| formula | space group | system | theory | volume [Å³/atom] |
|---|---|---|---|---|
| rhombohedral Sn3Zn2Te5 | No. 166 | P = 6 GPa | PET-MAD-S 1.6 (machine-learned potential) | 26 |
| orthorhombic Y4PtGa3 | No. 44 | P = 0.5 GPa | PET-MAD-S 1.6 (machine-learned potential) | 23 |
| tetragonal ordered Cd0.2Zn0.8O | No. 139 | - | r2SCAN meta-GGA | 11 |
| orthorhombic ErFeC2 | No. 38 | - | SevenNet-0 (machine-learned potential) | 12 |
| chalcopyrite copper gallium ditelluride | No. 122 | - | HSE06 hybrid DFT | 28 |
| rhombohedral Ti2CoNiSi2 | No. 160 | biaxially strained by +3% in the (0001) plane | GGA-PBEsol | 15 |
| rhombohedral Co3AsO8 | No. 166 | P = 20 GPa | r2SCAN meta-GGA | 9 |
| orthorhombic ordered Ga0.5Al0.5P0.625As0.375 | No. 25 | P = 8 GPa | GFN1-xTB (tight binding) | 20 |